DFT results

Task: estimate the r2SCAN+rVV10 with HSE06 band edges result for AgAlTe2(103) contacted by NiAl(110), fit 4 (remark: this method failed a lab check: a barrier's change between two metals on one substrate).
Answer: Schottky barrier height for electrons 1.07 eV and Schottky barrier height for holes 0.891 eV

Q: What does r2SCAN+rVV10 with HSE06 band edges give for Ca2Si(001) contacted by Hf3Si2(110) (remark: this method failed a lab check: a barrier's change between two metals on one substrate)?
A: The Schottky barrier height for electrons is 0.498 eV and the Schottky barrier height for holes is 0.179 eV.

Task: estimate the r2SCAN+rVV10 with HSE06 band edges result for rhombohedral InSe(0001) contacted by Ta2C(0001), fit 2 (remark: this method failed a lab check: a barrier's change between two metals on one substrate).
Answer: Schottky barrier height for electrons 0.757 eV and Schottky barrier height for holes 0.367 eV

Task: estimate the r2SCAN+rVV10 with HSE06 band edges result for GaPO4(0001) grown on K2SiF6(111).
Answer: Ev(GaPO4) - Ev(K2SiF6) 2.08 eV and Ec(GaPO4) - Ec(K2SiF6) -1.41 eV